Calculated properties

[HISS] tetragonal BiCuOSe (P4/nmm), with r2SCAN cell and atomic positions: calculated E_gap = 1.47 eV; vs observed: band gap = 0.8 eV (ZrSiCuAs type, indirect)
[r2SCAN+rVV10] alpha-WC: incompressibility = 411 GPa; vs observed: bulk modulus = 384 GPa (WC type)
[optB86b-vdW] H-form P4O10: calculated E_gap = 5.53 eV; vs observed: P4O10 (amorphous): optical gap = 8.6 eV (UV absorption edge)
[r2SCAN+rVV10] frohbergite (FeTe2): formation energy from the elements = -0.10 eV atom⁻¹; vs observed: formation enthalpy = -17.3 kcal/mol (ε, 298 K)